DFT results

Crystal  Case  Method  Result
[Ga(C6H6NO6)(H2O)2] species in an aqueous medium  octahedral, singlet, ligand bound by 1 amine N and 3 carboxyl O; ligand, in any protonation state: nitrilotriacetate  B3LYP-D4/C-PCM with no outer waters  O–H bond length of the H with the most positive partial charge 0.974 angstrom; vibrational zero-point energy 481.1 kJ mol⁻¹; Ga coordination number 6
[RuO2(C4H4O6)(H2O)] species in an aqueous medium  trigonal bipyramidal, triplet, ligand bound by 1 alcohol O and 1 carboxyl O, protonated at alcohol O and carboxyl O; ligand, in any protonation state: L-tartrate  B3LYP-D4/C-PCM with no outer waters  O–H bond length of the H with the most positive partial charge 0.975 angstrom; vibrational zero-point energy 326.1 kJ mol⁻¹; Ru coordination number 5
aqueous [CeF2(OH)(H2O)5]⁺  dodecahedral, singlet  B3LYP-D4/C-PCM with no outer waters  O–H bond length of the H with the most positive partial charge 0.971 angstrom; vibrational zero-point energy 352.7 kJ mol⁻¹; Ce coordination number 8
[V(C4H4O6)(H2O)4]⁺(aq)  octahedral, triplet, ligand bound by 1 alcohol O and 1 carboxyl O, protonated at alcohol O and carboxyl O; ligand, in any protonation state: L-tartrate  B3LYP-D4/C-PCM with no outer waters  O–H bond length of the H with the most positive partial charge 0.972 angstrom; vibrational zero-point energy 507.6 kJ mol⁻¹; V coordination number 6
[Ca(C4H5O6)(H2O)7]⁺(aq)  square antiprismatic, singlet, ligand bound by 1 carboxyl O, protonated at alcohol O ×2 and carboxyl O; ligand, in any protonation state: L-tartrate  B3LYP-D4/C-PCM with no outer waters  O–H bond length of the H with the most positive partial charge 0.977 angstrom; vibrational zero-point energy 712.3 kJ mol⁻¹; Ca coordination number 8
[CuF(H2O)5]²⁺ in aqueous solution  octahedral coordination, spin triplet  B3LYP-D4/C-PCM with no outer waters  O–H bond length of the H with the most positive partial charge 0.976 angstrom; vibrational zero-point energy 338.4 kJ mol⁻¹; Cu coordination number 6
[Te(HO2)2(OH)2(H2O)] species in an aqueous medium  distorted square pyramidal, singlet, ligand bound by 2 O, protonated at O ×2; ligand, in any protonation state: peroxide  B3LYP-D4/C-PCM with no outer waters  O–H bond length of the H with the most positive partial charge 0.976 angstrom; vibrational zero-point energy 217.4 kJ mol⁻¹; Te coordination number 5
[Fe(C2H7NO)2(H2O)2]²⁺ in aqueous solution  octahedral, quintet, ligand bound by 2 alcohol OH and 2 amine N, protonated at coordinated alcohol O ×2; ligand, in any protonation state: ethanolamine  B3LYP-D4/C-PCM with no outer waters  O–H bond length of the H with the most positive partial charge 0.971 angstrom; vibrational zero-point energy 656.2 kJ mol⁻¹; Fe coordination number 6
aqueous [B(H2PO4)2(OH)(H2O)]  tetrahedral, singlet, ligand bound by 2 phosphoryl O, protonated at phosphoryl O ×4; ligand, in any protonation state: phosphate  B3LYP-D4/C-PCM with no outer waters  O–H bond length of the H with the most positive partial charge 0.976 angstrom; vibrational zero-point energy 324.9 kJ mol⁻¹; B coordination number 4
[ZnI2(H2O)2] species in an aqueous medium  tetrahedral, S = 0  B3LYP-D4/C-PCM with no outer waters  O–H bond length of the H with the most positive partial charge 0.973 angstrom; vibrational zero-point energy 132.3 kJ mol⁻¹; Zn coordination number 4
aqueous [WF3(OH)(H2O)2]  octahedral, triplet  B3LYP-D4/C-PCM with no outer waters  O–H bond length of the H with the most positive partial charge 0.973 angstrom; vibrational zero-point energy 179.4 kJ mol⁻¹; W coordination number 6
[Ni(C2H2N3)(C2H3N3)(H2O)4]⁺(aq)  octahedral, triplet, ligand bound by 2 ring N, protonated at ring N; ligand, in any protonation state: 1,2,4-triazole  B3LYP-D4/C-PCM with no outer waters  O–H bond length of the H with the most positive partial charge 0.971 angstrom; vibrational zero-point energy 553.2 kJ mol⁻¹; Ni coordination number 6
[Ce(C6H12NO4)(H2O)4]²⁺ in aqueous solution  distorted dodecahedral, doublet, ligand bound by 2 alcohol OH, 1 amine N and 1 carboxyl O, protonated at coordinated alcohol O ×2; ligand, in any protonation state: bicinate  B3LYP-D4/C-PCM with no outer waters  O–H bond length of the H with the most positive partial charge 0.971 angstrom; vibrational zero-point energy 754.6 kJ mol⁻¹; Ce coordination number 8
aqueous [NbO(H3SiO4)2(OH)(H2O)2]  distorted octahedral, singlet, ligand bound by 2 O, protonated at O ×6; ligand, in any protonation state: silicate  B3LYP-D4/C-PCM with no outer waters  O–H bond length of the H with the most positive partial charge 0.971 angstrom; vibrational zero-point energy 421.4 kJ mol⁻¹; Nb coordination number 6
aqueous [SbF4(OH)]²⁻  distorted square pyramidal, singlet  B3LYP-D4/C-PCM with no outer waters  O–H bond length of the H with the most positive partial charge 0.971 angstrom; vibrational zero-point energy 47.0 kJ mol⁻¹; Sb coordination number 5
[CuF3(H2O)3] species in an aqueous medium  octahedral coordination, spin triplet  B3LYP-D4/C-PCM with no outer waters  O–H bond length of the H with the most positive partial charge 0.974 angstrom; vibrational zero-point energy 211.7 kJ mol⁻¹; Cu coordination number 6
aqueous [Sn(C6H4O2)(OH)]⁻ ion  distorted trigonal pyramidal, singlet, ligand bound by 2 phenolic O; ligand, in any protonation state: catecholate  B3LYP-D4/C-PCM with no outer waters  O–H bond length of the H with the most positive partial charge 0.970 angstrom; vibrational zero-point energy 257.3 kJ mol⁻¹; Sn coordination number 3
[Zr(C6H4NO2)(OH)(H2O)5]²⁺ in aqueous solution  dodecahedral, singlet, ligand bound by 1 carboxyl O and 1 ring N; ligand, in any protonation state: picolinate  B3LYP-D4/C-PCM with no outer waters  O–H bond length of the H with the most positive partial charge 0.972 angstrom; vibrational zero-point energy 610.3 kJ mol⁻¹; Zr coordination number 8
[Co(C3H3O4)(H2O)5]²⁺ in aqueous solution  octahedral, singlet, ligand bound by 1 carboxyl O, protonated at carboxyl O; ligand, in any protonation state: malonate  B3LYP-D4/C-PCM with no outer waters  O–H bond length of the H with the most positive partial charge 0.975 angstrom; vibrational zero-point energy 520.0 kJ mol⁻¹; Co coordination number 6
[In(C5H7O2)2(H2O)2]⁺(aq)  octahedral, singlet, ligand bound by 4 carbonyl O; ligand, in any protonation state: acetylacetonate  B3LYP-D4/C-PCM with no outer waters  O–H bond length of the H with the most positive partial charge 0.973 angstrom; vibrational zero-point energy 714.4 kJ mol⁻¹; In coordination number 6
aqueous [TiO(C2H5NO2)2(H2O)3]²⁺  distorted octahedral, singlet, ligand bound by 2 carboxyl O, protonated at amine N ×2; ligand, in any protonation state: glycinate  B3LYP-D4/C-PCM with no outer waters  O–H bond length of the H with the most positive partial charge 0.971 angstrom; vibrational zero-point energy 644.4 kJ mol⁻¹; Ti coordination number 6
TiCl3(OH)2(H2O)²⁻ (aq)  spin doublet, distorted octahedral coordination  B3LYP-D4/C-PCM with no outer waters  O–H bond length of the H with the most positive partial charge 0.970 angstrom; vibrational zero-point energy 135.4 kJ mol⁻¹; Ti coordination number 6
[Sc(C2HO4)(H2O)5]²⁺ in aqueous solution  distorted pentagonal bipyramidal, singlet, ligand bound by 2 carboxyl O, protonated at carboxyl O; ligand, in any protonation state: oxalate  B3LYP-D4/C-PCM with no outer waters  O–H bond length of the H with the most positive partial charge 0.982 angstrom; vibrational zero-point energy 421.9 kJ mol⁻¹; Sc coordination number 7